Simulation summary

LAK on r2SCAN geometries run on amorphous oxide of In and Ga in the atomic ratio 1:5, O atom (bonded to 3 Ga at 1.81 to 1.99 Å), defect-free, melt-quenched sample 4 (remark: such values missed their lab check; a learned potential made the glass; the sign means little, as η is near 1) finished: ¹⁷O QCC (C_Q) = 5.13 MHz
r2SCAN ΔSCF on r2SCAN+rVV10 geometries run on hydroxylated monoclinic HfO₂(001) surface (7.6 bridging OH/nm²), O atom (bonded to Ru, and to Hf of the surface) of intact adsorbed RuO4, at a coverage of 0.95/nm² (remark: not checked against measurements; less sure, as electrons probably drifted into a level that the hole pulls down) finished: O 1s core-electron binding energy shift (ΔCEBE) relative to O bound to Ru in an isolated RuO₄ molecule = -2.24 eV, screening contribution to the O 1s binding energy shift with respect to O bound to Ru in gaseous RuO₄ = -2.05 eV
r2SCAN with HSE06 band edges run on zinc-blende BP [F-43m], Te on P's site, with the pure elements as reservoirs (remark: not checked against measurements) finished: defect formation energy with EF halfway between the VBM and CBM = 3.31 eV, q minimizing the formation energy E_f(q) at EF = Eg/2 above the VBM = 1 e
DD-r2SCAN run on alpha-quartz SiO₂, S(O)-Sn(Si) complex, spin state with total moment 0 μB for defect charge +2 and 1 μB for defect charge +1, metastable form of the defect at charge +2 (remark: it has rearranged away from the named sites; one charge is never the lowest (negative U); a lower electronic state was found; one vibration describes it poorly; such values missed their lab check) finished: HR factor, q = +2, starting at the q = +1 geometry = 96, energy of the effective phonon mode at charge +2, 1D configuration coordinate for the +2/+1 transition = 29 meV, HR factor, q = +1, starting at the q = +2 geometry = 200, energy of the effective phonon mode at charge +1, 1D configuration coordinate for the +2/+1 transition = 19 meV
HISS run on O interstitial near the amorphous ZrO₂/amorphous Al₂O₃ interface, depth 2.6 Å in amorphous Al₂O₃ measured from interface 2, bonds to 2 Al and 1 O in the +2 charge state and to 3 Al in the -2 state, Fermi energy at the VBM of a-ZrO₂, referenced to molecular O₂ (remark: one site in one model; the defect moves or rebonds away from this site; not converged with the cell's size; its depth differs with its charge; not checked against measurements) finished: ΔHf (q = -2) = 6.05 eV
r²SCAN run on H_O in a-InSbO (In:Sb = 5:1), q = 0, H–In = 1.75 and 1.88 Å, nearest O at 2.71 Å from H (remark: a learned potential made the glass) finished: Bader net charge on hydrogen = -0.42 e
r2SCAN-D4/SMD//B3LYP-D4 with no outer waters run on the aqueous conversion of [VO(SO4)(H2O)4] (distorted octahedral, doublet, ligand bound by 1 sulfuryl O) to [VO(SO4)(H2O)2] (square pyramidal, doublet, ligand bound by 2 sulfuryl O), balanced by liquid water; ligand, in any protonation state: sulfate (remark: not checked against measurements) finished: standard Gibbs free energy change at 25 °C = 3.7 kJ mol⁻¹
r2SCAN on r2SCAN+rVV10 geometries run on bare (100)-oriented germanium surface with asymmetric dimers in a primitive (2×2) pattern, I atom (bonded to Ge of the surface; one of 2 alike) of reacted SiI4 (split into I2Si (on Ge) and 2 × I (on Ge)), at a coverage of 0.78/nm² (remark: other products may be lower) finished: I Bader charge (ground state) = -0.38 e, net Bader charge of the core-ionized iodine atom, core-hole charge included = 0.15 e, core-hole-induced increase in the adsorbate's Bader electron count (overestimates CT) = 0.35, spread of initial-state I 3d5/2 binding-energy shifts over like sites (maximum minus minimum) = 0.18 eV
r2SCAN+rVV10 run on hydroxylated monoclinic ZrO2(-111), with 2.3 terminal OH, 2.3 bridging OH and 2.3 H2O per nm², etch step *Zr + *OH + HF(g) + NH3(g) → *Zr-F + H2O(g) + NH3(g) (HF turning OH into H2O, with NH3 as the proton's relay), 1.33 nm² cell (remark: the saddle covers only a later part of the step) finished: Zr-F distance at the transition state (a bond that the reaction forms) = 2.04 Å, N-H distance at the transition state (a bond that the reaction forms) = 1.04 Å, O-H distance at the transition state (a bond that the reaction forms) = 1.18 Å, scissile F–H bond length in the transition structure = 1.69 angstrom, scissile N–H bond length in the transition structure = 1.33 angstrom, scissile O–Zr bond length in the transition structure = 2.26 angstrom
r²SCAN run on B-Nb₂O₅ [C2/c, monoclinic], Se(O), 8f site, 2-fold Nb coordination, ⟨d⟩ = 1.94 Å finished: r_min(Se–O), charge state q = +6 = 1.65 angstrom, Se off-site displacement, q = +6 = 1.50 angstrom, r_min(Se–O), charge state q = +5 = 1.68 angstrom, Se off-site displacement, q = +5 = 1.47 angstrom, r_min(Se–O), charge state q = +4 = 1.74 angstrom, Se off-site displacement, q = +4 = 1.37 angstrom
HSE run on alpha-Al2O3 [R-3c], N on O's site next to Si on Al's site, in its lowest form at each charge (remark: not checked against measurements) finished: ΔE_form at ε_vol = -1.5% (hydrostatic), q = -2, EF at VBM = 296 meV, ΔE_form at ε_vol = +1.5% (hydrostatic), q = -2, EF at VBM = -298 meV, change in defect formation energy at -2% biaxial strain in the (001) plane for charge state -2, with the Fermi level at the VBM = 582 meV, change in defect formation energy at +2% biaxial strain in the (001) plane for charge state -2, with the Fermi level at the VBM = -1057 meV, strain-induced shift in formation energy for the lowest-energy defect orientation, uniaxial stress along [100], -1% strain, q = -2, EF = E_VBM = 88 meV, strain-induced shift in formation energy for the lowest-energy defect orientation, uniaxial stress along [100], +1% strain, q = -2, EF = E_VBM = -194 meV
PW6B95-D3(BJ)//ωB97X-D3(BJ) run on gas-phase conversion of WOF₄ to WO(N(CH₃)₂)F₃ by SiH₃N(CH₃)₂ with SiH₃F as the byproduct (remark: not checked against measurements) finished: enthalpy change of the reaction at 298 K = -58.2 kJ mol⁻¹
DD-PBE0 on HSE06 geometries run on rutile TiO₂, Mg(Ti)-V(O) complex, charge +1, spin 1/2, about C1 symmetry, nucleus: Ti with 6 O at 1.86 to 2.04 Å, 4.51 Å from the atom with the most spin (remark: this charge is never the stable one) finished: isotropic hyperfine parameter a for ⁴⁷Ti = -0.32 MHz, ⁴⁷Ti anisotropic hyperfine coupling b (A∥ = a + 2b) = -0.12 MHz, ⁴⁷Ti quadrupolar coupling constant = -21.8 MHz, net unpaired spin inside the atomic Voronoi polyhedron = 0.001 electrons
optB88-vdW//rev-vdW-DF2 run on an adlayer of CN on Al-terminated NiAl(100), 1.0 nm² cell (remark: not checked against measurements) finished: average formation energy per adsorbate at a coverage of 1.0 nm⁻², relative to gas-phase CH₄, NH₃ and H₂ = 1.31 eV, average formation energy per adsorbate at a coverage of 3.0 nm⁻², relative to gas-phase CH₄, NH₃ and H₂ = 1.50 eV, average formation energy per adsorbate at a coverage of 4.0 nm⁻², relative to gas-phase CH₄, NH₃ and H₂ = 1.58 eV, average formation energy per adsorbate at a coverage of 6.0 nm⁻², relative to gas-phase CH₄, NH₃ and H₂ = 1.67 eV, average formation energy per adsorbate at a coverage of 7.0 nm⁻², relative to gas-phase CH₄, NH₃ and H₂ = 1.75 eV, average formation energy per adsorbate at a coverage of 8.0 nm⁻², relative to gas-phase CH₄, NH₃ and H₂ = 1.85 eV
HSE06 + one-dimensional multiphonon theory run on wurtzite ZnO [P63mc], F on O's site next to interstitial H, net spin 1 μB at charge +1 and 0 μB at charge 0 (remark: one charge is never the lowest (negative U); the pair isn't bound at some charges; one vibration describes it poorly; near or past the s-wave limit, so it only shows fast capture; such values missed their lab check badly, and real capture can be far faster) finished: electron capture cross section by direct multiphonon emission at 300 K for the defect in charge state +1 = 1.3e-12 cm², electron capture cross section by direct multiphonon emission at 150 K for the defect in charge state +1 = 2.6e-12 cm², electron capture cross section by direct multiphonon emission at 450 K for the defect in charge state +1 = 8.2e-13 cm², electron capture coefficient Cn at 300 K by direct multiphonon capture, initial charge state +1 = 3.1e-05 cm³/s, apparent activation energy for thermally activated electron capture, from σn(T) near 300 K, capture at charge +1 = -0.03 eV
GGA-PBEsol run on NH₂/NH-terminated amorphous Si₃N₄ (4.3 NH₂/nm², 4.3 NH/nm²), band of the scissor of NH2 bonded to Si (3 modes per cell) at the reacting site before the step N-H* + Hf(NMe2)4 → N-Hf(NMe2)3* + HNMe2, cell covering 1.2 square nanometres (remark: not checked against measurements; one small patch, and a learned potential made the glass; rough, from few k-points) finished: IR intensity per cell summed over both in-plane directions = 76 km/mol